Formula, Symmetry, System, Functional, Remark, Result
reconstructed amorphous Al₂O₃ with F, -, "one impact of a neutral 35 eV Ar atom, incident along the normal, aimed at a point 0.1 Å from the highest Al atom, on a line that passes 0.84 Å from F 1.3 Å above the top and 0.10 Å from Al at the top, slab at 0 K, depths below the host's highest atom, negative above it", r2SCAN molecular dynamics, "one trajectory, not a mean; a learned potential made the glass", E_k(slab) after 182.6 fs 12.12 eV; E_k(slab) after 266.6 fs 11.27 eV
a-InGaZnO₄ (cooling rate 3 K/ps), -, "O atom (neighbours Ga at 1.90 Å (which has 4 O), Ga at 1.91 Å (4 O), In at 2.31 Å (7 O), In at 2.63 Å (5 O); 2.82 Å from the defect) at an O vacancy holding two H (charge 0; as two H on metals; the missing O was bonded to 2 In and 2 Zn; nearest metals In at 2.0 Å, Zn at 2.0 Å, Zn at 2.2 Å, In at 2.7 Å and Ga at 3.3 Å)", r²SCAN, "such values missed their lab check; a learned potential made the glass; the sign means little, as η is near 1", ¹⁷O NMR quadrupolar coupling parameter C_Q -3.39 MHz; quadrupolar asymmetry 1
"an NbOI2-type monolayer of TaOClI (Cl above, I below)", -, relaxed from a polar start, PBEsol, not checked against measurements; it has no polar well, "lattice parameter along the M–O–M chain direction 3.851 Å; lattice parameter along the halogen-bridged axis 7.061 Å; distance between the top and bottom atomic planes 4.22 Å; metal pairing distortion, long minus short metal–metal distance across the halide bridges 1.079 Å; vacuum-to-vacuum electrostatic potential step (top minus bottom) -0.978 V"
C_i near the SiO₂/Si(001) interface in model 2, -, "1.3 Å into the Si from interface 1, bonded to 3 Si at charge +1, bonded to 3 Si at charge -2, Fermi level at the VBM of Si, against graphite", HISS, one site in one model; not checked against measurements, E^f (q = 0) 2.26 eV; E^f (q = -1) 4.04 eV
"hydroxylated monoclinic HfO₂(1̄11) surface (2.3 terminal OH/nm², 2.3 bridging OH/nm²)", -, "Cl atom (bonded to Nb; Cl-Nb 2.32 Å; one of 2 alike) of intact adsorbed NbCl5, coverage 0.76 per nm²", r2SCAN+rVV10, a bond of the surface opens, vertical offset Δz from the highest non-H atom of the pre-adsorption surface 1.7 Å
α-quartz SiO₂(101̄0) with a vicinal silanol density of 7.6 nm⁻², -, "band of the O-H stretch of hydrogen-bonded OH bonded to Hf and Si (the higher in wavenumber of 2 such; one mode per cell) at the reacting site after the step O-H* + HfCl4 → O-HfCl3* + HCl, 1.3 nm² cell", rev-vdW-DF2, not checked against measurements; the product may have lower forms, surface-normal component of the infrared intensity per cell 100 km/mol
a shorted capacitor of wurtzite AlN (0001) between Ru(0001) electrodes, -, "8 cation planes thick, hcp Ru strained to fit the film, abrupt single-domain model, with 1/3 H added for each outermost cation at its top interface, at the bottom electrode", r2SCAN+rVV10, this method missed its lab check; sensitive to the k-mesh; includes any change in the interface's bonding, ΔΦ_B for electrons (P away from electrode − P toward electrode) -0.21 eV; effective screening length λ_eff -0.007 Å
amorphous ternary oxide containing indium and zinc in a mole ratio of 1 to 3, -, "O atom (bonded to 1 In and 3 Zn; 3.00 Å from the defect) at an O vacancy with one H 3.4 Å away (charge -1; as H on metal; the missing O was bonded to 4 Zn; the metals nearest to the vacant site are In at 1.8 Å, Zn at 1.9 Å, Zn at 1.9 Å, Zn at 2.7 Å and Zn at 3.1 Å)", r²SCAN, "not checked against measurements; a learned potential made the glass; it may ionize in a larger cell; metals trap two of the electrons, and in HSE06 such forms are almost never as stable as charge +1; without the cell's charged background, about 0.2 eV higher per unit of positive charge; with the core hole its sign may differ", "O 1s XPS binding energy shift (initial-state approximation) referenced to the mean of all O sites in the defect-free film -0.35 eV; O 1s binding energy shift in the initial-state approximation, relative to the same atom without the defect 0.09 eV"
"amorphous mixed oxide of indium, gallium and zinc in the atomic proportions 1:1:2", -, "O atom (bonded to 2 Ga and 1 Zn at 1.84 to 1.95 Å), defect-free, quenched sample 7", r2SCAN with semicore states, such values missed their lab check; a learned potential made the glass, ¹⁷O NMR quadrupolar coupling parameter C_Q 4.68 MHz
BN, F-43m, "vanadium (V, which isn't a vacancy) on B's site, charge 0, spin 1, about Td symmetry, nucleus: V with 4 N at 1.83 Å, part of the defect and with the most spin", r2SCAN on HSE06 geometries, not checked against measurements, quadrupole coupling constant e²qQ/h for ⁵¹V 0.00 MHz
Br_S-doped cubic ZnS (F-43m) at 1.56% S-site occupancy (4.0×10^20 cm^-3), -, "periodic array of neutral dopants, at the undoped r2SCAN lattice, no spin-orbit coupling", r²SCAN, not checked against measurements, "Fermi level position above the CBM (pristine host, same electron density, compensating jellium) 0.733 eV"
clean NiSi(010) surface (indexed in Pnma with b as the shortest axis), -, "N atom (bonded to H and 2 C, and to Si of the surface) of intact adsorbed pyrrole, coverage 0.89 per nm²", r2SCAN ΔSCF on r2SCAN+rVV10 geometries, "not checked against measurements; the thin slab distorts; the surface is metastable, as it has a lower form", "core-level N 1s binding-energy shift (relative to N bonded to H and 2 C in gaseous pyrrole, after adding the adsorbate-free surface's work function) -0.88 eV; initial-state part of the N 1s shift (relative to N bonded to H and 2 C in gaseous pyrrole, after adding the adsorbate-free surface's work function) 2.05 eV; final-state (screening) part of the N 1s shift (relative to N bonded to H and 2 C in gaseous pyrrole, after adding the adsorbate-free surface's work function) -2.93 eV"